Computed values

the neutral charge state of OV in 3C-SiC under an applied strain of (+0.2, +0.2, −1)% was studied in ΔSCF r2SCAN with Berry-phase dipoles, where its Stark-effect dipole Δp_z equals -0.611 D.

Within ΔSCF r2SCAN with Berry-phase dipoles, the negatively charged NV center in diamond at a strain of (−0.5%, −0.5%, +0.25%) is found to have a Stark-effect dipole Δp_z of 2.24 D.